Computed values

an adlayer of CH2CHCHCH2 on Ru(0001) (1.02 nm² cell) was studied in optB88-vdW//rev-vdW-DF2 (remark: a forced packing, past saturation), where its mean adsorption energy (per adsorbate, negative for favorable adsorption) at a surface density of 4.9 nm⁻² equals -1.03 eV.
adsorbed CO on the (211) surface of rhodium (1.07 nm² surface supercell) was studied in rev-vdW-DF2, where its mean adsorption energy (per adsorbate, negative for favorable adsorption) at a surface density of 14.1 nm⁻² equals -1.64 eV and its mean adsorption energy (per adsorbate, negative for favorable adsorption) at a surface density of 15.0 nm⁻² equals -1.51 eV.
Within rev-vdW-DF2, adsorbed NH3 on the (111) surface of iridium (1.03 nm² surface supercell) is found to have a mean adsorption energy (per adsorbate, negative for favorable adsorption) at a surface density of 7.8 nm⁻² of -0.60 eV.
Within rev-vdW-DF2, adsorbed PF3 on the (110) surface of molybdenum (1.12 nm² surface supercell) is found to have a mean adsorption energy (per adsorbate, negative for favorable adsorption) at a surface density of 0.9 nm⁻² of -1.54 eV, a mean adsorption energy (per adsorbate, negative for favorable adsorption) at a surface density of 1.8 nm⁻² of -1.55 eV, a mean adsorption energy (per adsorbate, negative for favorable adsorption) at a surface density of 2.7 nm⁻² of -1.55 eV, a mean adsorption energy (per adsorbate, negative for favorable adsorption) at a surface density of 3.6 nm⁻² of -1.57 eV, a mean adsorption energy (per adsorbate, negative for favorable adsorption) at a surface density of 4.5 nm⁻² of -1.56 eV and a mean adsorption energy (per adsorbate, negative for favorable adsorption) at a surface density of 5.3 nm⁻² of -1.45 eV.
Within rev-vdW-DF2, CH3/CoSi2(111) adlayer system with Si termination (1.12 nm² surface supercell) (remark: not checked against measurements; the surface itself rearranges; at best metastable in rev-vdW-DF2; a forced packing, past saturation) is found to have a mean adsorption energy (per adsorbate, negative for favorable adsorption) at a surface density of 13.5 nm⁻² of -1.19 eV.
C6H6 adlayer on Si-terminated C54-TiSi2(111) (1.82 nm² surface supercell) was studied in RPBE//rev-vdW-DF2 (remark: not checked against measurements), where its mean adsorption energy (per adsorbate, negative for favorable adsorption) at a surface density of 0.6 nm⁻² equals 0.22 eV, its mean adsorption energy (per adsorbate, negative for favorable adsorption) at a surface density of 1.1 nm⁻² equals 0.23 eV, its mean adsorption energy (per adsorbate, negative for favorable adsorption) at a surface density of 1.7 nm⁻² equals 0.25 eV, its mean adsorption energy (per adsorbate, negative for favorable adsorption) at a surface density of 2.2 nm⁻² equals 0.27 eV and its mean adsorption energy (per adsorbate, negative for favorable adsorption) at a surface density of 3.3 nm⁻² equals 0.53 eV.